Within TASK, an N vacancy near the interface of Si3N4 on the polar faces of GaN (1.8 Å into the amorphous Si3N4 from interface 2, the N face, (000-1), of GaN against Si3N4, at a site bonded to 3 Si) (remark: one site in one model; shallow levels aren't counted) is found to have a most stable defect charge state with the Fermi energy at the valence-band maximum of GaN of 3 e and a q (EF at GaN CBM) of -1 e.